Computed values

Calculations on antisite Br on the N sublattice (Br(N)) in α-TiNBr (Pmmn, orthorhombic) with HSE (remark: further charges may be stable) yield a (+2/+1) double donor level above the valence band of 1.56 eV, a (+2/+1) double donor level below the conduction band of 0.04 eV, a (+1/0) donor level above the valence band of 1.59 eV and a donor ionization energy (+1/0) of 0.01 eV.
Calculations on substitutional F on the O site (F(O)) in Si2ON2 (Cmc2_1, orthorhombic) with DD-RSH-CAM (remark: further charges may be stable) yield a (+1/−1) transition level above the valence band of 5.23 eV and a (+1/−1) transition level below the conduction band of 2.90 eV.
Calculations on a complex of substitutional La on the Ca site and a Ca vacancy defect (La(Ca)–v(Ca)) in fluorite CaF2 with HSE (remark: at or just beyond a band edge in HSE06) yield a (−1/−2) double acceptor level above the valence band of 9.50 eV and a (−1/−2) double acceptor level below the conduction band of -0.04 eV.
Calculations on a Se vacancy defect (v(Se)) in LaCuOSe (P4/nmm, tetragonal) with HSE yield a (+2/0) transition level above the valence band of 0.52 eV, a (+2/0) transition level below the conduction band of 2.19 eV, an acceptor ionization energy (0/−1) of 2.27 eV, a (0/−1) acceptor level below the conduction band of 0.45 eV, a (−1/−2) double acceptor level above the valence band of 2.28 eV and a (−1/−2) double acceptor level below the conduction band of 0.43 eV.